formula  case  method  remark  result
single-atom W on a suspended graphene monolayer with a 21.8° misorientation tilt grain boundary built from pentagons and heptagons  where the atom settles on the sheet  r2SCAN+rVV10  this method missed its lab check  perpendicular distance from the mid-plane of the sheet 2.03 angstrom
one Sn atom on a free-standing octahedral (1T) ZrS2 monolayer missing one S atom from the upper face and a nearest S atom from the lower face  activated state for permeation through the membrane  r2SCAN+rVV10  -  perpendicular distance from the mid-plane of the sheet 0.00 angstrom; electrons lost by Sn according to Bader charge analysis -0.45 e; nearest-neighbour Sn–Zr distance 2.70 angstrom; ΔE_def(sheet) 1.66 eV
one Ti atom on free-standing pristine monolayer 1H-TaS2  where it lands  rev-vdW-DF2  the same calculation in r2SCAN+rVV10 missed its lab check  perpendicular distance from the mid-plane of the sheet 2.26 angstrom
one Ne atom on free-standing graphene with a ten-atom hole (two fused rings) whose 8 rim atoms each carry one H  transition-state structure for through-plane transport  r2SCAN+rVV10  -  perpendicular distance to the sheet mid-plane 0.00 angstrom; lateral separation from the defect centre 0.01 angstrom; atoms-in-molecules (Bader) charge of the neon atom -0.02 e; nearest-neighbor distance from guest Ne to sheet H 2.29 angstrom; pore expansion (mean in-plane displacement of the nearest atoms away from the guest) 0.05 angstrom; largest shift in position of a sheet atom 0.69 angstrom
Sc (single atom) / free-standing pristine 1L 1T-ZrS2  activated state for permeation through the membrane  r2SCAN+rVV10  -  perpendicular distance from the mid-plane of the sheet 0.67 angstrom; electrons lost by Sc according to Bader charge analysis 1.64 e; nearest-neighbour Sc–S distance 2.46 angstrom; nearest-neighbour Sc–Zr distance 2.76 angstrom; ΔE_def(sheet) 4.84 eV
one Ir atom on free-standing graphene with a six-atom hole (one ring) whose 6 rim atoms are replaced by O  at the transition state for passing through  r2SCAN+rVV10  -  perpendicular distance from the mid-plane of the sheet 0.00 angstrom; electrons lost by Ir according to Bader charge analysis 0.08 e; Hirshfeld magnetic moment of Ir 2.71 μ_B; total magnetization 3 μ_B; nearest-neighbour Ir–O distance 2.82 angstrom; ΔE_def(sheet) 0.02 eV
one Y atom on free-standing monolayer 1H-MoS2 with two neighbouring empty S columns  at the transition state for passing through  r2SCAN+rVV10  -  perpendicular distance from the mid-plane of the sheet 0.00 angstrom; electrons lost by Y according to Bader charge analysis 1.41 e; Hirshfeld magnetic moment of Y 0.01 μ_B; total magnetization 1 μ_B; nearest-neighbour Y–Mo distance 2.27 angstrom; nearest-neighbour Y–S distance 2.85 angstrom
single K atom on freestanding monolayer h-BN with a tetravacancy (one B and its three nearest neighbours missing)  activated state for permeation through the membrane  r2SCAN+rVV10  -  perpendicular distance from the mid-plane of the sheet 0.00 angstrom; electrons lost by K according to Bader charge analysis 0.70 e; Hirshfeld magnetic moment of K 0.09 μ_B; total magnetization 1 μ_B; nearest-neighbour K–B distance 2.41 angstrom; nearest-neighbour K–N distance 2.62 angstrom
single Ni atom on freestanding pristine monolayer GaSe  at the global minimum of the potential energy surface  r2SCAN+rVV10  -  perpendicular distance from the mid-plane of the sheet 0.00 angstrom; electrons lost by Ni according to Bader charge analysis -0.11 e; Hirshfeld magnetic moment of Ni 0.00 μ_B; total magnetization 0 μ_B; nearest-neighbour Ni–Se distance 2.43 angstrom; nearest-neighbour Ni–Ga distance 2.52 angstrom
Cu adatom on free-standing single-layer hexagonal BN with a four-atom vacancy (one N plus its three nearest neighbours) and 6 O-substituted rim atoms  where the atom settles on the sheet  r2SCAN+rVV10  this method missed its lab check  perpendicular distance from the mid-plane of the sheet 1.63 angstrom
single Sn atom on free-standing graphene with a six-atom vacancy (one ring removed) whose 6 edge atoms are each terminated by one F  where the atom settles on the sheet  r2SCAN+rVV10  this method missed its lab check  perpendicular distance from the mid-plane of the sheet 2.19 angstrom
one Ir atom on free-standing monolayer 1T-PtS2 with two S vacancies, one in each face and as close as they can be  at the transition state for passing through  r2SCAN+rVV10  -  perpendicular distance from the mid-plane of the sheet 0.55 angstrom; electrons lost by Ir according to Bader charge analysis 0.23 e; Hirshfeld magnetic moment of Ir 0.51 μ_B; total magnetization 1 μ_B; nearest-neighbour Ir–S distance 2.22 angstrom; nearest-neighbour Ir–Pt distance 2.42 angstrom
one Au atom on free-standing graphene with a divacancy  at the transition state for passing through  r2SCAN+rVV10  -  perpendicular distance from the mid-plane of the sheet 0.09 angstrom; electrons lost by Au according to Bader charge analysis 0.59 e; nearest-neighbour Au–C distance 1.98 angstrom; ΔE_def(sheet) 3.34 eV
Na on free-standing 1L h-BN with a V_B under +2% biaxial strain (tensile)  where the atom settles on the sheet  r2SCAN+rVV10  this method missed its lab check  perpendicular distance from the mid-plane of the sheet 1.77 angstrom
one In atom on free-standing graphene with a V_1 defect (single C vacancy)  activated state for permeation through the membrane  r2SCAN+rVV10  -  perpendicular distance from the mid-plane of the sheet 0.10 angstrom; electrons lost by In according to Bader charge analysis 1.32 e; Hirshfeld magnetic moment of In 0.04 μ_B; total magnetization 1 μ_B; nearest-neighbour In–C distance 1.92 angstrom; ΔE_def(sheet) 3.93 eV
individual Re atom on a substrate-free, vacancy-free h-BN single layer  where the atom settles on the sheet  r2SCAN+rVV10  this method missed its lab check  perpendicular distance from the mid-plane of the sheet 3.17 angstrom
single Au adatom on free-standing pristine monolayer 1H-WSe2 under 2% biaxial tensile strain  where the atom settles on the sheet  r2SCAN+rVV10  this method missed its lab check  perpendicular distance from the mid-plane of the sheet 3.72 angstrom
Rh adatom on free-standing single-layer 1H-MoS2 with a 21.8° tilt boundary of 5- and 7-fold rings containing S-S bonds  activated state for permeation through the membrane  r2SCAN+rVV10  -  perpendicular distance from the mid-plane of the sheet 0.52 angstrom; electrons lost by Rh according to Bader charge analysis 0.21 e; nearest-neighbour Rh–S distance 2.26 angstrom; nearest-neighbour Rh–Mo distance 2.64 angstrom; ΔE_def(sheet) 2.14 eV
one Cr atom on suspended monolayer 1H-MoS2 where the two S atoms of one column are both exchanged for O  activated state for permeation through the membrane  r2SCAN+rVV10  the path crosses beside the opening  perpendicular distance from the mid-plane of the sheet 0.60 angstrom; electrons lost by Cr according to Bader charge analysis 0.89 e; Hirshfeld magnetic moment of Cr 0.35 μ_B; total magnetization 0 μ_B; nearest-neighbour Cr–S distance 2.15 angstrom; nearest-neighbour Cr–Mo distance 2.19 angstrom
single Zr atom on freestanding pristine monolayer 1H-MoS2  activated state for permeation through the membrane  r2SCAN+rVV10  -  perpendicular distance from the mid-plane of the sheet 0.71 angstrom; electrons lost by Zr according to Bader charge analysis 1.73 e; Hirshfeld magnetic moment of Zr 0.00 μ_B; total magnetization 0 μ_B; nearest-neighbour Zr–S distance 2.34 angstrom; nearest-neighbour Zr–Mo distance 2.54 angstrom
single Cu adatom on free-standing pristine monolayer 1H-MoS2 under 2% biaxial tensile strain  activated state for permeation through the membrane  r2SCAN+rVV10  -  perpendicular distance from the mid-plane of the sheet 0.00 angstrom; electrons lost by Cu according to Bader charge analysis 0.32 e; Hirshfeld magnetic moment of Cu 0.11 μ_B; total magnetization 1 μ_B; nearest-neighbour Cu–Mo distance 2.25 angstrom; nearest-neighbour Cu–S distance 2.38 angstrom
one Cs atom on free-standing pristine monolayer 1H-WS2  at the transition state for passing through  r2SCAN+rVV10  -  perpendicular distance from the mid-plane of the sheet 0.00 angstrom; electrons lost by Cs according to Bader charge analysis 0.55 e; Hirshfeld magnetic moment of Cs 0.10 μ_B; total magnetization 1 μ_B; nearest-neighbour Cs–W distance 2.43 angstrom; nearest-neighbour Cs–S distance 2.70 angstrom
one In atom on free-standing pristine monolayer 1H-TaS2  at the transition state for passing through  rev-vdW-DF2  -  perpendicular distance from the mid-plane of the sheet 1.91 angstrom; electrons lost by In according to Bader charge analysis 1.00 e; Hirshfeld magnetic moment of In 0.00 μ_B; total magnetization 0 μ_B; nearest-neighbour In–S distance 2.34 angstrom; nearest-neighbour In–Ta distance 3.02 angstrom
single Ag atom on unsupported pristine single-layer graphene at 4% equibiaxial tensile strain  where the atom settles on the sheet  r2SCAN+rVV10  this method missed its lab check  perpendicular distance from the mid-plane of the sheet 2.59 angstrom